Calculated properties

- MgHg4SeTe4 in Imm2: SOGGA volume 33 Å³/atom